DFT results

compound & symmetry & system & theory & result \\
\hline
tetragonal RuGeSi & P4/nmm & - & vdW-DF2 & density of states within about 0.2 eV of the Fermi energy 0.281 states/eV per atom \\
RuPdGa2 & - & (110) film, about 9 Å thick, with In for the outermost Ga & GGA-PBEsol & density of states within about 0.2 eV of the Fermi energy 0.561 states/eV per atom \\
Mg3La3Au2In & P-62m & (10-10) surface, 13.1 Å film & MS-B86bl & density of states within about 0.2 eV of the Fermi energy 0.801 states/eV per atom \\
trigonal SrMgAu2Ge2 (11-20) surface & P-3m1 & 4.4-Å-thick slab & r2SCAN+SOC & density of states within about 0.2 eV of the Fermi energy 0.286 states/eV per atom \\
NiSiP2 & P3m1 & - & GGA-PBEsol & density of states within about 0.2 eV of the Fermi energy 0.358 states/eV per atom; mean Fermi velocity ⟨v_F⟩ 5.784 10⁵ m/s; G_Hill 47.57 GPa; isotropic Young's modulus in the Voigt–Reuss–Hill (VRH) scheme 125.4 GPa; C11 165.3 GPa; C12 77.87 GPa \\
rhombohedral RhPt4 (10-11) surface & R-3m & 4.8-Å-thick slab & HSE & density of states within about 0.2 eV of the Fermi energy 0.957 states/eV per atom \\
MoRu2Al & - & (110) film, about 8 Å thick, with Cu for the outermost Ru & GGA-PBEsol & density of states within about 0.2 eV of the Fermi energy 0.681 states/eV per atom \\
monoclinic Au5Sn2Sb2 (010) surface & C2/m & 8.9-Å-thick slab & GGA-PBEsol & density of states within about 0.2 eV of the Fermi energy 0.447 states/eV per atom \\
monoclinic Pd3Ni7 (100) surface & C2/m & 12.7-Å-thick slab & HSE03 & density of states within about 0.2 eV of the Fermi energy 0.300 states/eV per atom; spin polarization near E_F -28.29 %; maximum local spin moment 1.210 Bohr magnetons \\
Ba3Ca & P4/mmm & (110) surface, 16.9 Å film & r2SCAN+SOC & density of states within about 0.2 eV of the Fermi energy 1.547 states/eV per atom \\
TbIr2Ge2 & - & (100) film, about 8 Å thick, with Rh for the outermost Ir & GGA-PBEsol & density of states within about 0.2 eV of the Fermi energy 1.767 states/eV per atom; spin polarization near E_F -74.59 %; maximum local spin moment 5.841 Bohr magnetons \\
fcc palladium (311) surface & - & 3.5-Å-thick slab & vdW-DF-C09 & density of states within about 0.2 eV of the Fermi energy 2.054 states/eV per atom \\